GaP (gallium(III) phosphide) (space group F-43m), Zn_Ga at the Ga core of the Lomer edge dislocation, Burgers vector 1/2⟨110⟩, line along ⟨110⟩, glide plane (001), core structure: 5/7 ring, one defect per 15.4 Å of line by DFT (r2SCAN) (remark: the crystal between the cell's cores is strongly sheared) => dNN(Zn), bulk, q = -1 2.35 Å, Löwdin atomic charge on Zn in the bulk (q = -1) 1.29 e